Calculated properties

An F atom (bonded to C; one of 2 alike) of intact adsorbed CF3COOH on bare α-Al2O3(0001) (coverage 0.73 per nm²) was studied in HSE06 ΔSCF on r²SCAN+rVV10 geometries (remark: its lab check passed, but had no case like this; at best metastable, as a reacted form is lower; a bond of the surface opens), where its F 1s core-electron binding energy (CEBE) from the adsorbate-free substrate's vacuum level on a scale anchored to one measured line equals 693.74 eV.

Within PBEsol ΔSCF on r²SCAN+rVV10 geometries, an F atom (bonded to Si of the surface) of reacted F2 (split into F (on Si) and CH3F (with CH3 from the slab, with no bond to the surface)) on α-cristobalite SiO2(101) slab terminated by 2.4 Me3SiO and 2.4 OH groups per nm² of surface (surface coverage 0.61 nm⁻²) (remark: its lab check passed, but had no case like this; one of several forms of this termination; other products may be lower) is found to have a F 1s core-electron binding energy (CEBE) from the adsorbate-free substrate's vacuum level on a scale anchored to one measured line of 691.19 eV.

An F atom (in F5Mo; bonded to Mo, and to Hf of the surface; one of 2 alike) of the adsorbed product of the step MoF6 → MoF5* + F* on bare, unpassivated (-111) surface of the monoclinic polymorph of HfO2 (surface coverage 0.76 nm⁻²) was studied in r²SCAN ΔSCF on r²SCAN+rVV10 geometries (remark: its lab check passed, but had no case like this; the product may have lower forms), where its F 1s core-electron binding energy (CEBE) from the adsorbate-free substrate's vacuum level on a scale anchored to one measured line equals 690.22 eV.